DFT results

## ZrNi4P2 (P42/mnm)
DFT (r2SCAN) results
average second-order on-site IFC of Zr atoms: 145 N/m
average second-order on-site IFC of Ni atoms: 158 N/m
average second-order on-site IFC of P atoms: 207 N/m

## BaCa(SeO4)2 (R-3)
DFT (r2SCAN) results
average second-order on-site IFC of Ba atoms: 65 N/m
average second-order on-site IFC of Ca atoms: 120 N/m
average second-order on-site IFC of Se atoms: 969 N/m
average second-order on-site IFC of O atoms: 260 N/m

## Ca2MgO3 (calcium magnesium oxide) (P-3m1)
DFT (r2SCAN) results
average second-order on-site IFC of Ca atoms: 177 N/m
average second-order on-site IFC of Mg atoms: 120 N/m
average second-order on-site IFC of O atoms: 140 N/m

## Gd3SbO3 (C2/m)
DFT (r2SCAN) results
average second-order on-site IFC of Gd atoms: 173 N/m
average second-order on-site IFC of Sb atoms: 89 N/m
average second-order on-site IFC of O atoms: 137 N/m

## tantalum tetratelluride (P4/ncc)
r²SCAN+rVV10 results
average second-order on-site IFC of Ta atoms: 218 N/m
average second-order on-site IFC of Te atoms: 104 N/m

## sodium nickel fluoride (Pnma)
r²SCAN+U results
average second-order on-site IFC of Na atoms: 55 N/m
average second-order on-site IFC of Ni atoms: 243 N/m
average second-order on-site IFC of F atoms: 110 N/m

## TiSmO3Cl (C2/m)
DFT (r2SCAN) results
average second-order on-site IFC of Sm atoms: 224 N/m
average second-order on-site IFC of Ti atoms: 335 N/m
average second-order on-site IFC of O atoms: 209 N/m
average second-order on-site IFC of Cl atoms: 63 N/m

## InSnTe (R-3m)
r²SCAN+rVV10 results
remark: Its ground state's k-mesh showed a far wider gap than its calculated bands have, so these runs had an insulator's smearing and k-points, and their numbers may be far off
average second-order on-site IFC of In atoms: 101 N/m
average second-order on-site IFC of Sn atoms: 153 N/m
average second-order on-site IFC of Te atoms: 83 N/m

## CaMg2Sb2 (calcium magnesium antimonide) (P-3m1)
r²SCAN+rVV10 results
average second-order on-site IFC of Ca atoms: 53 N/m
average second-order on-site IFC of Mg atoms: 73 N/m
average second-order on-site IFC of Sb atoms: 100 N/m

## calcium pyroborate (P2_1/c)
DFT (r2SCAN) results
average second-order on-site IFC of Ca atoms: 141 N/m
average second-order on-site IFC of B atoms: 632 N/m
average second-order on-site IFC of O atoms: 341 N/m

## In3AlO6 (indium aluminum oxide) (R-3)
DFT (r2SCAN) results
average second-order on-site IFC of In atoms: 275 N/m
average second-order on-site IFC of Al atoms: 275 N/m
average second-order on-site IFC of O atoms: 210 N/m

## holmium monosilicate (P2_1/c)
DFT (r2SCAN) results
average second-order on-site IFC of Ho atoms: 242 N/m
average second-order on-site IFC of Si atoms: 746 N/m
average second-order on-site IFC of O atoms: 269 N/m

## Mn3Co20B6 (Fm-3m)
DFT (r2SCAN) results
average second-order on-site IFC of Mn atoms: 145 N/m
average second-order on-site IFC of Co atoms: 192 N/m
average second-order on-site IFC of B atoms: 162 N/m

## strontium hafnate (R-3)
DFT (r2SCAN) results
average second-order on-site IFC of Sr atoms: 128 N/m
average second-order on-site IFC of Hf atoms: 395 N/m
average second-order on-site IFC of O atoms: 187 N/m

## Ag2ZnGeSe4 (I-4)
DFT (r2SCAN) results
average second-order on-site IFC of Ag atoms: 46 N/m
average second-order on-site IFC of Zn atoms: 92 N/m
average second-order on-site IFC of Ge atoms: 197 N/m
average second-order on-site IFC of Se atoms: 125 N/m

## CaMg5Sb4 (P-3m1)
r²SCAN+rVV10 results
average second-order on-site IFC of Ca atoms: 55 N/m
average second-order on-site IFC of Mg atoms: 65 N/m
average second-order on-site IFC of Sb atoms: 95 N/m